Calculated properties

crystal  system  method  remark  result
amorphous SiBCN with 8% H (modelled as Si28B24N54C8H10)  reaction Si-C + NH3 → Si-NH2 + H-C of one molecule with one Si-C bond, at one 1.93 Å bond picked for a low transition state, with the attacked Si bonded to 3 N and 1 C, and the leaving C to 2 B and 2 Si at angles of 95°, 112° and 129° to the bond  r2SCAN+rVV10  this method missed its lab check on reaction energies; the glass is a bond-switching model; this glass's gap and easiest reactions may be those of defects  Gibbs free energy of reaction at 25 °C with each gas at 1 bar -0.01 eV; Gibbs free energy of reaction at 400 °C with each gas at 1 bar 0.63 eV; Gibbs free energy of reaction at 900 °C with each gas at 1 bar 1.45 eV
OSG (SiCOH) with two methyl groups per three Si atoms (modeled as Si₂₇C₁₈O₄₅H₅₄)  reaction Si-O + H2O → Si-OH + H-O of one molecule with one Si-O bond, a single typical 1.62 Å bond between the attacked Si (bound to 3 O, 1 C) and the leaving O (bound to 2 Si, bond angle 150°)  r2SCAN+rVV10  this method missed its lab check on reaction energies; the glass is a bond-switching model  Gibbs free energy of reaction at 25 °C with each gas at 1 bar 0.63 eV; Gibbs free energy of reaction at 400 °C with each gas at 1 bar 1.24 eV; Gibbs free energy of reaction at 900 °C with each gas at 1 bar 2.02 eV
amorphous SiCN:H with a hydrogen content of 39 at.% (simulation cell Si₃₆N₂₂C₂₈H₅₄)  reaction Si-CH3 + H2 → Si-H + CH4 of one molecule with one Si-CH3 bond, for one 1.87 Å Si–C bond selected for low transition-state energy, attacked Si coordinated by 2 N and 2 C, leaving C by 3 H and 1 Si, at 109°, 110° and 114° to the breaking bond  r2SCAN+rVV10  this method missed its lab check on reaction energies; the glass is a bond-switching model  Gibbs free energy of reaction at 25 °C with the byproduct released to the gas phase and each gas at 1 bar -0.23 eV; Gibbs free energy of reaction at 400 °C with the byproduct released to the gas phase and each gas at 1 bar -0.29 eV; Gibbs free energy of reaction at 900 °C with the byproduct released to the gas phase and each gas at 1 bar -0.30 eV
amorphous phase of Al₂O₃  reaction Al-O + NH3 → Al-NH2 + H-O of one molecule with one Al-O bond, at one representative 1.91 Å Al–O bond, attacked Al coordinated by 5 O, leaving O by 4 Al at 91°, 92° and 156° to that bond  r2SCAN+rVV10  this method missed its lab check on reaction energies; a learned potential made the glass; other bonds change too; the search is unsure in glasses with a metal; the attacked bond doesn't fully break  Gibbs free energy of reaction at 25 °C with each gas at 1 bar 2.83 eV; Gibbs free energy of reaction at 400 °C with each gas at 1 bar 3.48 eV; Gibbs free energy of reaction at 900 °C with each gas at 1 bar 4.31 eV